{"formula": "2H-tungsten disulfide", "sg": "#194", "case": "S-site C (CS), 2H, expt. lattice, q = 0, defect point group C_3v", "xc": "r2SCAN", "⟨d(C–W)⟩ over 3 W neighbors of the defect C [Å]": 2.019, "total spin moment m_spin [μ_B]": 0}